Calculated properties

scandium zirconium bismuth arsenide Sc2Zr2BiAs (I4mm), neutral scandium-site vacancy (V_Sc) (9-fold site), supercell of 30 atoms; HSE06 hybrid DFT; N(E) within ~0.4 eV of E_F 0.673 states/eV per atom